Simulation summary

[WC] tetragonal MoCu (P4/nmm), in the TiCu lattice: D(E) averaged from about 0.2 eV below to about 0.2 eV above E_F = 0.652 states/eV per atom, average v_F = 3.622 10⁵ m/s
[HSE06] α-CsSnI3 (Pm-3m): calculated direct band gap = 0.802 eV
[PBE] trigonal Ga2AlAs3 (P3m1), in the In2AlAs3 lattice: avg. NN distance r_NN = 2.609 Å, average distance from the Ga site to its 4 nearest neighbors = 2.617 Å
[PBEsol] tetragonal tungsten(VI) oxide (P4/nmm), uniaxially strained by +1% along [110]: unit-cell parameter a = 5.367 Å, lattice parameter c = 3.897 Å, density = 6.861 g/cm3, avg. NN distance r_NN = 1.843 Å, shortest W–neighbor distance in the first coordination shell = 1.777 Å, d_max from W to its first coordination shell = 2.120 Å [experimental value: unstrained WO3 (P21/c): density 7.16 g/cm³; unstrained WO3 (tetragonal, P4/nmm): a = 5.25, c = 3.915 Å (above 700 °C)]
[PBE] monoclinic Pb3Ge5 (Pm): average volume per atom = 31.1 Å³ per atom
[PBEsol] rhombohedral CdHgSSe (R3m): formation energy = -0.37 eV per atom
[PBE+D3(BJ)] trigonal VSnSe4 (P-3m1), shear strain of +1.2% between the [1-100] and [0001] directions: calculated band gap E_g = 0.00 eV
[PBE] orthorhombic gallium tantalate (Cmc21), +2% (010) biaxial strain, out-of-plane dimension fixed: strain energy E_s = 7.562 meV per atom, average in-plane stress (tensile positive) = 4.848 GPa
[MACE-MPA-0 (machine-learned potential)] cubic germanium(IV) nitride (I-43d): average volume per atom = 11.8 Å³ per atom
[PET-MAD-S 1.6 (machine-learned potential)] hexagonal Tl3ClBr2 (P-6m2), +2.4% (0001) biaxial strain, out-of-plane dimension fixed: lowest optical phonon frequency at Γ (imaginary shown as negative) = 19.71 1/cm
[PBE+D3(BJ)] monoclinic HfZrSe2Te2 (Pm), under uniaxial strain of -2.4% in the [001] direction, other dimensions fixed: avg. NN distance r_NN = 2.720 Å, shortest Hf–neighbor distance in the first coordination shell = 2.633 Å, d_max from Hf to its first coordination shell = 2.884 Å
[mBJ] chalcopyrite BeSiN2 (I-42d) (remark: doubtful): direction-averaged hole mass m_h (harmonic mean) = 0.738 m_0